Simulation summary

ordered Cd0.5Zn0.5S [#156] by r²SCAN → average electron effective mass 0.19 m_e
tetragonal PbTiO3 [#99], (001)-plane biaxial strain: -1.5% by GW (G0W0 from PBE) → calculated band-gap energy 3.33 eV